DFT results

When the reaction Mo(EtCp)2* → Mo(cyclo[C(CH2CH2)CHCHCHCH])(EtCp)* + H* on Mo(110) is calculated with optB88-vdW//rev-vdW-DF2 (remark: this method puts whole depositions too far uphill), the ΔE of reaction with adsorbates at infinite separation is -0.25 eV. We ran rev-vdW-DF2 on surface dissociation of adsorbed P2 to 2 adsorbed P atoms on the silicon-terminated (110) facet of Mo3Si (remark: not checked against measurements; a bond is so stretched that an adsorbate may be little more than its pieces) and found that its ΔE of reaction with adsorbates at infinite separation is -0.24 eV. When the reaction Hf(NMe2)4 → C8H23HfN4* + H* (by C-H scission; Hf(NMe2)4 = tetrakis(dimethylamido)hafnium) at a full inhibitor layer of thiophene (bound by thiophene → C4H3S* + ½ H2; 4.7 per nm²) on bare Cu(111) surface (1.48 nm² supercell) is calculated with rev-vdW-DF2//r2SCAN+rVV10 (remark: not checked against measurements; a product has no bond to the surface, and might desorb; the inhibitors move aside, over an unknown barrier), the energy change of reaction from isolated reactants to adsorbed products is 0.96 eV. We ran r2SCAN+rVV10 on the etch step *RhF2 + *F → RhF3(g) (the Rh is an adatom, and takes F from the terrace) on Rh(111) with a terrace F coverage of 1.0 nm⁻² (0.99 nm² surface cell) (remark: not checked against measurements; a structure isn't fully relaxed; r2SCAN+rVV10's magnetism here may be an artefact; the open-shell product is less sure) and found that its reaction energy to the separated products is 4.10 eV, its E_des of the gaseous product is 3.73 eV and its desorption energy of the gas-phase product from its most stable adsorbed configuration found is 3.95 eV. When the Pt(CH3)(CO)* → Pt(CH3)* + CO* reaction on silicon-terminated PtSi(011) (axes b < a < c) is calculated with optB88-vdW//rev-vdW-DF2 (remark: this method puts whole depositions too far uphill; a pose with a barely broken bond is lower), the ΔE of reaction with adsorbates at infinite separation is 0.71 eV. We ran rev-vdW-DF2 on the formation of Al(CH3CH(CH2)CH3)2F* and TiF3* from Al(CH3CH(CH2)CH3)2* and TiF4* on the Al termination of Al3Ti(110) (remark: this method puts whole depositions too far uphill) and found that its ΔE of reaction with adsorbates at infinite separation is 0.49 eV. When the reaction RuCl2(CO)3* + Si* → RuCl(CO)3* + SiCl* on Ru(0001) is calculated with RPBE//rev-vdW-DF2 (remark: this method puts whole depositions too far uphill), the ΔE of reaction with adsorbates at infinite separation is -0.70 eV. We ran r2SCAN+rVV10//rev-vdW-DF2 on the dissociation of adsorbed CH2CH into adsorbed CH2C and H on Mo/N-terminated β-Mo2N(001) (remark: not checked against measurements) and found that its ΔE of reaction with adsorbates at infinite separation is -0.56 eV. We ran rev-vdW-DF2//r2SCAN+rVV10 on the reaction O-H* + (O)2SiCl2* → (O)3SiCl* + HCl (later ligand exchange; following O-H* + SiCl4 → O-SiCl3* + HCl and then O-H* + O-SiCl3* → (O)2SiCl2* + HCl; the grafted Si is bonded to two O of the surface) on amorphous SiO2 with 4.1 OH per nm² (1.45 nm² cell) (remark: not checked against measurements; may be largely strain; one patch of a glass that a learned potential made) and found that its reaction energy to the separated products is 1.01 eV, its reaction energy to the adsorbed products, before desorption is 0.75 eV and its product desorption energy is 0.25 eV. We ran r2SCAN+rVV10//rev-vdW-DF2 on CCHCHCHC* → CHCHCHC* + C* on the Si/Ti-terminated C54-TiSi2(131) surface (a < b < c) (remark: not checked against measurements; the surface itself rearranges) and found that its ΔE of reaction with adsorbates at infinite separation is 0.25 eV. When the reaction Si-O + HF → Si-F + H-O of one molecule with one Si-O bond in low-k organosilicate glass (SiCOH) with a 2:3 CH3:Si ratio (Si27C18O45H54 supercell) (for one representative 1.63 Å Si–O bond, attacked Si coordinated by 3 O and 1 C, leaving O by 2 Si, Si–O–Si angle 145°) is calculated with PBE0-D3(BJ) on r2SCAN+rVV10 geometries (remark: the same calculation in r2SCAN+rVV10 missed its lab check on reaction energies; the glass is a bond-switching model), the ΔE_rxn (vs. free molecule + empty glass, negative = favourable) is -0.23 eV. When the dissociation of adsorbed SiCl3CH3 into adsorbed SiCl2CH3 and Cl on W(110) is calculated with r2SCAN+rVV10//rev-vdW-DF2 (remark: not checked against measurements), the ΔE of reaction with adsorbates at infinite separation is -2.62 eV. We ran optB88-vdW//rev-vdW-DF2 on the surface reaction AlH(CH3)2(ads) + ScCl3(ads) → AlH(CH3)2Cl(ads) + ScCl2(ads) on Al/Sc-terminated Al3Sc(111) (remark: this method puts whole depositions too far uphill) and found that its ΔE of reaction with adsorbates at infinite separation is 0.70 eV. When the splitting of adsorbed SiH2N(C(CH3)(NCH3))(CH3) into surface-bound SiH2 and N,N'-dimethylacetamidinate fragments on the CoSi(100) face terminated by both cobalt and silicon (Me-amd: N,N'-dimethylacetamidinate) is calculated with RPBE//rev-vdW-DF2 (remark: not checked against measurements), the ΔE of reaction with adsorbates at infinite separation is -0.29 eV. When the reaction Si-H* + SiMe3(NMe2) → Si-SiMe3* + HNMe2 (SiMe3(NMe2) = (dimethylamino)trimethylsilane) on Si(100)-(2×1) surface with one NH2 and one H per dimer and all NH2 groups aligned on one side of the row (1.18 nm² supercell) is calculated with r2SCAN+rVV10 (remark: not checked against measurements), the energy change of reaction from isolated reactants to adsorbed products is -0.28 eV, the reaction energy between isolated reactants and isolated products is 0.09 eV and the by-product desorption energy is 0.37 eV. We ran r2SCAN+rVV10//rev-vdW-DF2 on HCN(a) → CN(a) + H(a) on Ti5Si3(0001)-Si/Ti (remark: not checked against measurements; run without spin, with rev-vdW-DF2's change with spin added; the program warned about an electronic state) and found that its ΔE of reaction with adsorbates at infinite separation is -0.15 eV.